* intermetallic MgYScPd3 [I4/mmm]: r2SCAN meta-GGA aggregate shear-wave velocity V_S 2.143 km s⁻¹, Debye temperature (elastic) 271.6 K
* WPt2Ni2 [C2/m], (100) surface, 9.0 Å film: r2SCAN meta-GGA specific surface energy 3.12 J/m²
* indium antimonide [Cmcm], substitutional Co impurity at the In site (site 1 of 2), 16.7% Co-doped: OFR2 (remark: doubtful: the cells may differ in a second way, such as a distortion that only some of them made, so their differences needn't come from the stated change) density of states within about 0.4 eV of the Fermi energy 0.519 states/eV per atom
* intermetallic Ru3RhAl4 [P4/mmm]: r2SCAN meta-GGA cell parameter a 2.978 Å, unit cell dimension c 11.94 Å, theoretical density 8.062 g/cm3, average nearest-neighbor distance 2.572 Å, shortest nearest-neighbor distance 2.560 Å
* LiCa2NTe [P4/mmm], neutral Cu interstitial, supercell size: 30 atoms, reference: pure elements: DFT (PBEsol) energy of formation 2.21 eV
* NbMo5 [C2/m], (010) surface, 4.5 Å film: WC density of states within about 0.2 eV of the Fermi energy 1.172 states/eV per atom
* intermetallic PdNiGa [P4/nmm], substitutional Al impurity at the Ga site, on 1 of 8 sublattice sites: DFT (PBEsol) density of states within about 0.4 eV of the Fermi energy 0.663 states/eV per atom
* iron rhodium arsenide (FeRhAs2) [Pmn21]: r2SCAN meta-GGA atomic volume 14.4 Å^3/atom
* Y2HfN3 [P-3m1], (11-20) surface, 10.0 Å film: r2SCAN meta-GGA density of states within about 0.2 eV of the Fermi energy 0.376 states/eV per atom
* OsOCl2 [Immm], N substituting for O, 1 in 9: SevenNet-0 (machine-learned potential) (remark: doubtful: it includes the strain energy of another functional's geometry) substitutional energy 2.29 eV
* Ta3NiS6 [P6322], neutral Ni-on-Ta antisite (site 2 of 2), 40-atom cell, from the pure elements: DFT (PBEsol) energy of formation 3.56 eV
* intermetallic RuRh5Al6 [Immm]: PET-OMat-S (machine-learned potential) (remark: without LO-TO splitting) top zone-centre optical mode 356 cm^-1